Computed values

crystal & symmetry & method & average interband contribution to Im(ε) in the 800–2500 nm range \\
\hline
Zr₂Te₃ & #12 & r²SCAN+rVV10 & 18 \\
Y₃Cu₂Ge₄ & #12 & r2SCAN & 23 \\
Pd2AuGa & P4/mmm & r2SCAN & 29 \\
MgHf₂Ru₅B₂ & #127 & r2SCAN & 38 \\
Pt6InBi & P4/mmm & r2SCAN & 28 \\
Ca2GaN & P21/m & r2SCAN & 6.5 \\
ZrGeSi & Cmcm & r2SCAN & 36 \\
V₂GaN & #160 & r2SCAN & 33 \\
La2Sc2CBi2 & I4/mmm & r²SCAN+rVV10 & 16 \\
Zr₈O₂N₃ & #12 & r2SCAN & 28 \\
Y2RuGa4Ge2 & I4/mmm & r2SCAN & 27 \\
Zr₂MnFe & #123 & r2SCAN & 22 \\
Pd₄Au₃ & #12 & r2SCAN & 40 \\
Hf₃Au₂Ga₄ & #12 & r2SCAN & 30 \\
La₂Rh₅SnB₂ & #127 & r2SCAN & 18 \\
Y₂ZrAlN & #123 & r2SCAN & 8.0 \\